crystal; case; functional; dNN(Ce–Si) at q = +1 [Å]; off-center distance of the Ce dopant, charge state +1 [Å]; dNN(Ce–Si) at q = 0 [Å]; off-center distance of the Ce dopant, charge state 0 [Å]; dNN(Ce–Si) at q = -1 [Å]; off-center distance of the Ce dopant, charge state -1 [Å]
zinc-blende Ge0.5Si0.5; Ce-for-Ge substitution; r2SCAN; 2.76; 1.23; 2.75; 1.25; 2.76; 1.16